Calculated properties

| Compound | Space group | Case | Method | Remark | Result |
|---|---|---|---|---|---|
| amorphous In-Zn oxide (In:Zn = 1:1) | - | In atom (bonded to 6 O; 3.80 Å from the defect) at an O vacancy (charge +2; the missing O was bonded to 1 In and 3 Zn; nearest metals Zn at 2.0 Å, Zn at 2.2 Å, Zn at 2.5 Å, In at 2.6 Å and Zn at 3.4 Å) | HSE06 on r²SCAN geometries | such values missed their lab check, which had only other elements; a learned potential made the glass | quadrupole coupling C_Q of ¹¹⁵In -143 MHz |
| hydrogenated amorphous silicon carbonitride (SiCN:H) with 39% H (modelled as Si36N22C28H54) | - | reaction Si-C + CH3OH → Si-OCH3 + H-C of one molecule with one Si-C bond, at one 1.9 Å bond picked as typical, with the attacked Si bonded to 1 N and 3 C, and the leaving C to 1 H and 3 Si at angles of 104°, 110° and 121° to the bond | PBE0-D3(BJ) on r²SCAN+rVV10 geometries | the glass is a bond-switching model | calculated gap of the cell at Γ (before the molecule comes) 5.46 eV; calculated gap of the cell at Γ (with the molecule beside it, before it reacts) 5.51 eV; calculated gap of the cell at Γ (at the transition state) 5.27 eV; calculated gap of the cell at Γ (in the product) 5.06 eV |
| 4H-SiC | P63mc | interstitial Ti, net spin 3 μB at charge +1 and 2 μB at charge 0 | DD-r²SCAN | the spin is unsure; such values missed their lab check | relaxation energy (charge +1, from the geometry of charge 0) 0.30 eV; Huang Rhys factor (charge +1, from the geometry of charge 0) 4.7; effective phonon energy (charge +1, along the +1/0 configuration coordinate) 54 meV; relaxation energy (charge 0, from the geometry of charge +1) 0.27 eV; Huang Rhys factor (charge 0, from the geometry of charge +1) 4.2; effective phonon energy (charge 0, along the +1/0 configuration coordinate) 52 meV |
| the gas-phase addition MoO2Cl2 + HCHO → Mo(HCOO)(OH)Cl2 | - | - | ωB97X-D3(BJ) | - | transition-state entropy at 298 K and 1 bar (relative to the separated reactants, singlet path, step 2 of 2) -187.2 J/(mol K); zero-point contribution to the transition-state enthalpy (relative to the separated reactants, singlet path, step 2 of 2) 3.6 kJ/mol |
| the gas-phase dissociative ionization e⁻ + CuCp(OH2) → Cu(OH2) + Cp⁺ + 2 e⁻ | - | - | PBE0-D3(BJ)//ωB97X-D3(BJ) | not checked against measurements | thermochemical threshold energy at 0 K 11.06 eV |
| Al(111) (clean surface) | - | Cl atom (bonded to Al of the surface) of reacted SiCl4 (split into Cl3Si (on Al) and Cl (on Al)), θ = 0.91 nm⁻² | r²SCAN on r²SCAN+rVV10 geometries | other products may be lower | Bader charge of Cl (ground state) -0.82 e; Bader charge of Cl (with the core hole, counting its charge) -0.10 e; adsorbate's gain of Bader electrons with the core hole (which overstates the charge transfer) 0.37 |
| bare Cu(111) slab | - | RuO4 adsorbed on a full inhibitor layer of pyrrole (bound by pyrrole → C4H4N* + ½ H2; 4.0 per nm²), A = 1.48 nm², P = 10 Pa | transition-state theory on optB88-vdW//r²SCAN+rVV10 | not checked against measurements; with estimated vibrations | log10 of the equilibrium fractional coverage by the intact molecule, ignoring reactions (250 °C) 0.0 |
| cleavage of the Si–Ge bond by aqueous F⁻ in the Si(GeH₃)F₂-GeH₃ cluster model of SiGe | - | 3 additional explicit water molecules, 1 M etchant, associative pathway, not the lowest path found | PBE0-D3(BJ)/SMD//B3LYP-D4 | this method missed its lab check; rough, as a constrained structure stands in for a saddle; ωB97M-V's barriers for Ge and SiGe are far above those from measured etch rates | Gibbs energy barrier at 25 °C (largest rise from the reactants or any minimum reached first) 47.0 kJ/mol |
| wurtzite Al₀.₆₇Sc₀.₃₃N co-doped with Mg on 8.33% of cation sites and O on 8.33% of anion sites | - | zero pressure, one Al₂₈Sc₁₆Mg₄N₄₄O₄ SQS, single-domain state | HSE06 hybrid DFT | not checked against measurements | piezoelectric constant e33 2.93 C/m²; piezoelectric constant e31 -0.82 C/m²; piezoelectric constant e15 -0.22 C/m²; piezoelectric constant e31,f of a clamped film -2.98 C/m² |
| surface-bound SiHCl₂ on silicon-terminated tetragonal MoSi₂(112) | - | - | RPBE//rev-vdW-DF2 | the same calculation in rev-vdW-DF2 missed its lab check; some starts fell apart, so it may be short-lived | formation energy (against HCl(g), SiH4(g) and H2(g)) -1.91 eV |
| AgTaO₃ perovskite | - | R-3c, cell relaxed at zero pressure | r²SCAN+rVV10 | not checked against measurements | share of Ag in the valence band edge 0.63; share of O in the valence band edge 0.36; share of Ta in the conduction band edge 0.97 |
| neutral Rh atom interacting with a neutral La atom in vacuum | - | lowest-lying state found, central collision (b = 0), energy in the centre-of-mass frame | scalar-relativistic ωB97M-V | not checked against measurements | distance of closest approach (at 1000 eV) 0.718 Å; distance of closest approach (at 3000 eV) 0.521 Å |
| reaction of adsorbed cyclo[CCCHCH(O)CHCH] with adsorbed O to adsorbed cyclo[CCCCHCH(O)CH] and OH on Mo(110) | - | - | rev-vdW-DF2 | this method missed its lab check | activation barrier from the separately adsorbed reactants 2.12 eV |
| bare Mo(110) surface versus an amorphous Si₃N₄ surface with 4.3 NH₂ per nm² and 4.3 NH per nm² | - | initial uptake of MoCl5 after the inhibitor 1-hexyne (100 Pa; a layer with a one-molecule gap in each cell wherever it stays), precursor partial pressure 10 Pa | transition-state theory on r²SCAN+rVV10 (no better than guessing on published processes) | this method missed its lab check on sticking probabilities; first steps on ideal surfaces, not a film's selectivity; one patch of a glass that a learned potential made; the limits are for a further step that takes 1 s or no time; the slab has a lower form; this approach missed its lab check on selectivity; uptake on Mo(110) is rough; uptake on Si3N4 may be too high | lower limit of log10 of the uptake rate on Mo(110) over that on Si3N4 (400 °C) -2.8; lower limit of log10 of the uptake rate on Mo(110) over that on Si3N4 (550 °C) -5.1; upper limit of log10 of the uptake rate on Mo(110) over that on Si3N4 (400 °C) -0.2; upper limit of log10 of the uptake rate on Mo(110) over that on Si3N4 (550 °C) -0.3 |
| gaseous Ru(Me-amd)2 | - | name: bis(N,N'-dimethylacetamidinato)ruthenium | B2GP-PLYP-D3(BJ)//ωB97X-D3(BJ) | the singlet is spin-contaminated, so the true gap is probably about twice this | electronic energy of the singlet relative to the triplet 0.40 eV |
| reaction Mo((CH3)3CNH)((CH3)3CN)(NH)* → Mo((CH3)3CNH2)((CH3)3CN)N* on Mo/N-terminated β-Mo2N(001) | - | - | r²SCAN+rVV10//rev-vdW-DF2 | this method puts whole depositions too far uphill | reaction energy (each species adsorbed separately) 0.78 eV |
| one Ir atom on free-standing pristine monolayer MoS₂ in the 1H phase, under 2% biaxial tension | - | - | rev-vdW-DF2 on r²SCAN+rVV10 geometries | not checked against measurements | barrier to pass through the sheet from where it lands 2.02 eV |
| amorphous In-Zn oxide (In:Zn = 1:2) | - | O atom (bonded to 3 Zn at 1.85 to 1.94 Å), defect-free, quenched sample 2 | LAK on r²SCAN geometries | such values missed their lab check; a learned potential made the glass | quadrupole coupling C_Q of ¹⁷O 4.40 MHz |
| Pt_3 supported on non-terminated Si(100) with a p(2×2) buckled-dimer structure | - | energetically lowest form found, including reactive binding to the surface | rev-vdW-DF2 | the same calculation in r2SCAN+rVV10 missed its lab check; an atom lies within the surface; it reacts with the surface, and a lower structure may well be missing | binding energy per atom against isolated adatoms (positive if bound) 0.82 eV |
| an O vacancy near the interface of amorphous Al2O3 on β-Ga2O3(-201) | - | 0.8 Å into the β-Ga2O3 from interface 2, at a site bonded to 3 Ga | HISS | one site in one model; shallow levels aren't counted; includes a wider rearrangement of the stack | stable charge with the Fermi level at the VBM of β-Ga2O3 2 e; stable charge with the Fermi level at the CBM of β-Ga2O3 0.00 e |
| amorphous InGaZnO₄ | - | O atom (of those within 4 Å) whose 1s level changes most at an O vacancy (charge 0) | r²SCAN with a full core hole | such values missed their lab check; a learned potential made the glass; some sites may ionize in a larger cell; some sites include a lasting rearrangement of the glass | shift of the centroid of the O K-edge absorption (relative to the same atom without the defect, mean over the 5 sites where it's bonded to 1 In, 1 Ga and 2 Zn) -0.22 eV; shift of the centroid of the O K-edge absorption (relative to the same atom without the defect, mean over the 4 sites where it's bonded to 1 In and 3 Zn) -0.29 eV |
| monoclinic HfO₂ | - | interstitial Ag, total spin moment of 1 μB in the +2 charge state and 0 μB in the +1 charge state | HISS | the host also self-traps holes; such values missed their lab check | vertical emission energy if radiative (hole capture at charge +1) 0.41 eV; vertical photoionization energy (hole release from charge +2) 3.61 eV |
| α-quartz SiO₂ | - | Cd substitutional on Si, lowest-energy structure taken separately for each charge | HSE06 hybrid DFT | a doubtful state; depends on the cell's size; not checked against measurements | change in formation energy at a hydrostatic volume change of -1.5% (charge 0) -20 meV; change in formation energy at a hydrostatic volume change of +1.5% (charge 0) 39 meV; change in formation energy at -2% biaxial strain in the (001) plane (charge 0) -135 meV; change in formation energy at -1% strain under uniaxial stress along [100] in the most favourable orientation (charge 0) -185 meV; change in formation energy at +1% strain under uniaxial stress along [100] in the most favourable orientation (charge 0) -86 meV |
| amorphous In-Ga-Zn oxide (In:Ga:Zn = 3:2:1) | - | In atom (bonded to 4 O at 2.06 to 2.10 Å), defect-free, quenched sample 2 | LAK on r²SCAN geometries | such values missed their lab check, which had only other elements; a learned potential made the glass | quadrupole coupling C_Q of ¹¹⁵In 238 MHz |